## gas-phase reaction Mg(acac)2(NH2Me) → Mg(acac)2 + MeNH2, acac: acetylacetonato
ωB97M-V//PBE0-D3(BJ) results
remark: not checked against measurements
bond dissociation enthalpy at 298 K: 61.8 kJ/mol
Gibbs energy of reaction at 298 K and 1 bar: 20 kJ/mol
Gibbs energy of reaction at 500 K and 1 bar: -11 kJ/mol
Gibbs energy of reaction at 700 K and 1 bar: -41 kJ/mol

## the gas-phase reaction Sc(vinyl)3 → Sc(vinyl)2 + vinyl
r2SCAN-D4//PBE0-D3(BJ) results
remark: not checked against measurements
bond dissociation enthalpy at 298 K: 330.1 kJ/mol

## gas-phase reaction InH3(OH2) → InH3 + H2O
ωB97M-V//PBE0-D3(BJ) results
remark: this method missed its lab check
bond dissociation enthalpy at 298 K: 44.2 kJ/mol
Gibbs energy of reaction at 298 K and 1 bar: 13 kJ/mol
Gibbs energy of reaction at 500 K and 1 bar: -8 kJ/mol
Gibbs energy of reaction at 700 K and 1 bar: -28 kJ/mol

## gas-phase reaction ScH3 → ScH2 + H
CCSD(T)//PBE0-D3(BJ) results
remark: not checked against measurements
bond dissociation enthalpy at 298 K: 308.9 kJ/mol

## gas-phase reaction MgCl → Mg + Cl
ωB97M(2)//PBE0-D3(BJ) results
remark: not checked against measurements
bond dissociation enthalpy at 298 K: 310.5 kJ/mol

## gas-phase reaction ScCp2(OMe) → ScCp2 + OMe
PBE0-D3(BJ) results
remark: not checked against measurements
bond dissociation enthalpy at 298 K: 414.9 kJ/mol
reaction entropy at 298 K and 1 bar: 178 J/(mol K)

## gas-phase reaction CrI3 → CrI2 + I
ωB97M-V//PBE0-D3(BJ) results
bond dissociation enthalpy at 298 K: 121.7 kJ/mol
Gibbs energy of reaction at 298 K and 1 bar: 83 kJ/mol
Gibbs energy of reaction at 500 K and 1 bar: 54 kJ/mol
Gibbs energy of reaction at 700 K and 1 bar: 26 kJ/mol

## gas-phase reaction SiHEt3 → SiEt3 + H
r2SCAN-D4//PBE0-D3(BJ) results
bond dissociation enthalpy at 298 K: 374.6 kJ/mol

## the gas-phase reaction HfCp(NH2)3 → HfCp(NH2)2 + NH2
CCSD(T)//PBE0-D3(BJ) results
remark: not checked against measurements
bond dissociation enthalpy at 298 K: 425.8 kJ/mol

## gas-phase reaction ScEtCl2 → ScCl2 + Et
PBE0-D3(BJ) results
remark: not checked against measurements
bond dissociation enthalpy at 298 K: 269.9 kJ/mol
reaction entropy at 298 K and 1 bar: 173 J/(mol K)

## gas-phase reaction MoO2Cl2(PMe3) → MoO2Cl2 + PMe3
r2SCAN-D4//PBE0-D3(BJ) results
remark: this method missed its lab check
bond dissociation enthalpy at 298 K: 97.2 kJ/mol

## the gas-phase reaction PH2(SiH3) → PH2 + SiH3
ωB97M-V//PBE0-D3(BJ) results
bond dissociation enthalpy at 298 K: 303.1 kJ/mol
Gibbs energy of reaction at 298 K and 1 bar: 258 kJ/mol
Gibbs energy of reaction at 500 K and 1 bar: 228 kJ/mol
Gibbs energy of reaction at 700 K and 1 bar: 198 kJ/mol

## gas-phase reaction TiF4(NHMe2) → TiF4 + HNMe2
PBE0-D3(BJ) results
remark: not checked against measurements
bond dissociation enthalpy at 298 K: 87.6 kJ/mol
reaction entropy at 298 K and 1 bar: 156 J/(mol K)

## gas-phase reaction Ge(iPr-fmd)2 → Ge(iPr-fmd) + iPr-fmd, iPr-fmd: N,N'-diisopropylformamidinato
r2SCAN-D4//PBE0-D3(BJ) results
remark: not checked against measurements
bond dissociation enthalpy at 298 K: 278.5 kJ/mol

## the gas-phase reaction TaCl4(acac) → TaCl3(acac) + Cl, acac: acetylacetonato
ωB97M(2)//PBE0-D3(BJ) results
bond dissociation enthalpy at 298 K: 371.5 kJ/mol

## gas-phase reaction Ru(dmae)2 → Ru(dmae) + dmae, dmae: 2-dimethylaminoethoxo
PBE0-D3(BJ) results
remark: not checked against measurements; a ground state's spin is unsure
bond dissociation enthalpy at 298 K: 483.6 kJ/mol
reaction entropy at 298 K and 1 bar: 224 J/(mol K)